Computed values

crystal	case	theory	remark	result
amorphous GaZnO_x (Ga/Zn = 1/1)	O atom (neighbours Ga at 1.90 Å (which has 4 O), Ga at 1.96 Å (4 O), Zn at 1.99 Å (3 O), Zn at 2.19 Å (4 O); 2.9 Å from the defect) at an O vacancy holding one H (charge 0; as H on metal; the missing O was bonded to 1 Ga and 2 Zn; nearest metals Ga at 1.6 Å, Zn at 1.7 Å, Zn at 2.3 Å, Ga at 3.2 Å and Ga at 3.4 Å)	r2SCAN	not checked against measurements; a learned potential made the glass; this form is never the stable one in HSE06	¹⁷O a_iso -33.0 MHz; oxygen-17 principal hyperfine parameter A of smallest magnitude -24.3 MHz; ¹⁷O hyperfine principal value (intermediate in magnitude) -24.6 MHz; ¹⁷O hyperfine principal value (largest in magnitude) -50.2 MHz
interfacial S at coincident Cu(111)/w-AlN(000-1) (N-terminated)	one solute atom per 0.72 nm², matched at 13:9 surface cells, rotated by 13.9°, AlN strained by -2.2% and -2.2%	RPBE	the same calculation in r2SCAN missed its lab check; an idealized interface, with no sites tried inside the AlN; the fracture surfaces are metastable; the conductor would break within itself first; includes a transfer of charge that parted faces wouldn't have	effect of solute on work of separation, per solute atom, Rice-Wang (positive = cohesion-enhancing, negative = embrittling), AlN-side fracture surface carrying the solute -1.31 eV